{"formula": "orthorhombic Be8HfTi3", "sg": "Fmmm", "xc": "PET-MAD-S 1.6 (machine-learned potential)", "remark": "without LO-TO splitting", "top optical phonon [cm⁻¹]": 642}
{"formula": "tetragonal sodium hydrogen selenide (NaHSe)", "sg": "P4/nmm", "xc": "rev-vdW-DF2", "volume [Å³ per atom]": 21.5}
{"formula": "monoclinic K6Fe2O5", "sg": "Cm", "xc": "PBEsol0", "theoretical band gap [eV]": 3.34}
{"formula": "rhombohedral KTlMnSnI6", "sg": "R3", "xc": "PET-OMat-S (machine-learned potential)", "energy of formation [eV per atom]": -0.82}